Calculated properties

* thermal ALD of CuAl2 on Al/Cu-terminated θ-CuAl2(101) from [Cu(iPr-amd)]2, then Al(CH3)3, then H2, doses: 10 Pa for 2 s then 100 Pa for 10 s then 100 Pa for 10 s, with 5 s purges, iPr-amd: N,N'-diisopropylacetamidinate: a mean-field microkinetic model on rev-vdW-DF2 (worse than guessing on published processes) (remark: this model missed its lab check; growth from the precursor alone may be false; the precursor already loosens a ligand as it lands; the model has no sink for the precursor's carbon, so any that stays limits growth; saturation is unsure, as dense layers rebuild the surface; unlimited, CVD-like growth from an endless supply of gas, off the film's composition, with solid C favoured; the amount may depend on the film's assumed reach; the co-reactant alone keeps depositing its own metal) net Al growth per cycle (400 °C) 7.3 atoms/nm², net Cu growth per cycle (400 °C) 7.7 atoms/nm²